A Si atom (bonded to 3 O at 1.61 to 1.81 Å and 1 Si at 2.59 Å; 2.2 Å from the defect's centre; 2.0 Å into the amorphous SiO2 from the interface at the Si face (0001) of 4H-SiC) at an O vacancy with added 2 H (charge +2; 1.2 Å into the amorphous SiO2 from the interface at the Si face (0001) of 4H-SiC) in a stack of SiO<sub>2</sub> on the (0001) and (000-1) surfaces of 4H-SiC was studied in r²SCAN ΔSCF on HSE06 geometries (remark: atoms' shifts narrowly missed their lab check; one small model of the interface; the passivant doesn't stay bonded at the defect; the frozen core made Si's shifts 12% too large in test molecules), where its E<sub>B</sub>(Si 2p, with defect) − E<sub>B</sub>(Si 2p, same atom without defect) equals 0.69 eV.
Within PBEsol ΔSCF on HSE06 geometries, a Si atom (bonded to 4 N at 1.69 to 1.81 Å; 1.7 Å from the defect's centre; 3.0 Å into the amorphous Si3N4 from the interface at the N face (000-1) of Al0.25Ga0.75N) at an N vacancy (charge +3; 4.0 Å into the amorphous Si3N4 from the interface at the N face (000-1) of Al0.25Ga0.75N) in a stack of Si<sub>3</sub>N<sub>4</sub> on polar-face Al<sub>0.25</sub>Ga<sub>0.75</sub>N (remark: atoms' shifts narrowly missed their lab check; one small model of the interface; the frozen core made Si's shifts 12% too large in test molecules) is found to have a Si 2p chemical shift from the average binding energy in the bulk-like region of the amorphous Si<sub>3</sub>N<sub>4</sub> in the absence of the defect of 1.04 eV, a Si 2p ΔBE (initial-state part, ref. mean BE inside a-Si<sub>3</sub>N<sub>4</sub> without the defect) of 1.07 eV and a core-hole screening part of the silicon 2p XPS peak shift from the mean position inside the defect-free amorphous Si<sub>3</sub>N<sub>4</sub> layer of -0.03 eV.
Within r²SCAN ΔSCF, S replacing C adjacent to an interstitial O atom in 4H-silicon carbide (4H polytype, charge 0, on the C site with 4 Si at 1.89 Å, atom: Si with 1 O at 1.74 Å, 3 C at 1.88 to 1.94 Å and 1 S at 2.27 Å, 1.7 Å from the defect) (remark: such values missed their lab check; the frozen core may make Si's shifts 10 to 20% too large) is found to have a Si 2p XPS chemical shift vs. the equivalent site in the defect-free crystal of 0.37 eV, a Si 2p core-level shift with respect to the site-averaged pristine bulk value of 0.39 eV, an initial-state contribution to the Si 2p core-level shift relative to the same site in the perfect crystal of 0.38 eV and a ΔE<sub>B</sub>(Si 2p) due to final-state effects (vs. the same site in the pristine host) of -0.01 eV.
A Si atom (bonded to 4 N at 1.68 to 1.96 Å; 2.4 Å from the defect's centre; 4.9 Å into the amorphous Si3N4 from the interface at the Ga face (0001) of GaN) at an N vacancy (charge +3; 3.7 Å into the amorphous Si3N4 from the interface at the Ga face (0001) of GaN) in a stack of Si<sub>3</sub>N<sub>4</sub> on polar-face GaN was studied in HSE06 ΔSCF (remark: atoms' shifts narrowly missed their lab check; one small model of the interface; includes a wider rearrangement of the stack; a bond of the stack has broken; a lower structure may be missing; the frozen core made Si's shifts 12% too large in test molecules), where its Si 2p chemical shift from the average binding energy in the bulk-like region of the amorphous Si<sub>3</sub>N<sub>4</sub> in the absence of the defect equals 1.15 eV.